1. AgBSe2 [I-42d]: HSE06 theoretical E_gap 2.62 eV
2. ordered Cd0.25Zn0.75O [I-42m]: r2SCAN shear modulus μ 32 GPa, Young's modulus E 90 GPa